{"compound": "KGdAg4", "space_group": "F-43m, cubic", "method": "r2SCAN meta-GGA", "net moment [μB per atom]": 0.00}
{"compound": "yttrium(III) hydride (YH3)", "space_group": "P6_3, hexagonal", "method": "r2SCAN meta-GGA", "net moment [μB per atom]": 0.00}
{"compound": "PbPdBr6", "space_group": "R-3, rhombohedral", "method": "r²SCAN+rVV10", "net moment [μB per atom]": 0.00}
{"compound": "Mn2FeO6", "space_group": "P1", "method": "r²SCAN+U", "net moment [μB per atom]": 0.11}
{"compound": "LaYS2I2", "space_group": "P2/c, monoclinic", "method": "r²SCAN+rVV10", "net moment [μB per atom]": 0.00}
{"compound": "ScInSe2", "space_group": "R-3m, rhombohedral", "method": "r2SCAN meta-GGA", "net moment [μB per atom]": 0.00}
{"compound": "Na2Ir3CdGe4", "space_group": "C222, orthorhombic", "method": "r2SCAN meta-GGA", "net moment [μB per atom]": 0.00}
{"compound": "Cs2KEuCl6", "space_group": "Fm-3m", "method": "r²SCAN+rVV10", "remark": "the magnetic order is undecided", "net moment [μB per atom]": 0.60}